Computed values

C15H18N2O (space group No. 2) was studied in r2SCAN+rVV10, where its mean electron effective mass equals 3.90 m_e.
Cd3GeBr8 (space group No. 166) was studied in r2SCAN+rVV10, where its mean electron effective mass equals 0.33 m_e.
Within r2SCAN+U, ZFO (space group No. 160) is found to have a mean electron effective mass of 2.70 m_e.
CsLiTiS3 (space group No. 63) was studied in r²SCAN, where its mean electron effective mass equals 0.84 m_e.